C2SiZr (#156) by TASK (remark: doubtful) → directionally averaged hole effective mass (harmonic mean) 0.320 m0